Computed values

Calculations on O3-sodium ferrite with harmonic phonons (r2SCAN+U, with PBE+U's Born charges) yield a lowest q = 0 optical phonon wavenumber at the r2SCAN+U level (negative for an unstable mode) of 176 cm^-1, a highest zone-centre mode frequency from r²SCAN+U, neglecting LO–TO splitting of 550 cm^-1, a lowest phonon frequency at cell-doubling wave vectors (r2SCAN+U, negative if imaginary) of 86 cm^-1, a frequency of the most unstable phonon mode from r²SCAN+U (negative, or 0 if all modes are stable) of 0 cm^-1, a phonon ω_max (r2SCAN+U) of 586 cm^-1 and an average phonon frequency (r2SCAN+U) of 326 cm^-1.

Calculations on Al2VO4(PO4) [C2] with r2SCAN+U, harmonic yield a lowest q = 0 optical phonon wavenumber at the r2SCAN+U level (negative for an unstable mode) of 39 cm^-1, a highest zone-centre mode frequency from r²SCAN+U, neglecting LO–TO splitting of 1194 cm^-1, a lowest phonon frequency at cell-doubling wave vectors (r2SCAN+U, negative if imaginary) of 21 cm^-1, a frequency of the most unstable phonon mode from r²SCAN+U (negative, or 0 if all modes are stable) of 0 cm^-1, a phonon ω_max (r2SCAN+U) of 1217 cm^-1 and an average phonon frequency (r2SCAN+U) of 501 cm^-1.

With harmonic phonons (r2SCAN+U, with PBE+U's Born charges), we obtain for Sr2CoO3Cl [I4mm] a lowest q = 0 optical phonon wavenumber at the r2SCAN+U level (negative for an unstable mode) of 88 cm^-1, a highest zone-centre mode frequency from r²SCAN+U, neglecting LO–TO splitting of 678 cm^-1, a lowest phonon frequency at cell-doubling wave vectors (r2SCAN+U, negative if imaginary) of 25 cm^-1, a frequency of the most unstable phonon mode from r²SCAN+U (negative, or 0 if all modes are stable) of 0 cm^-1, a phonon ω_max (r2SCAN+U) of 701 cm^-1 and an average phonon frequency (r2SCAN+U) of 255 cm^-1.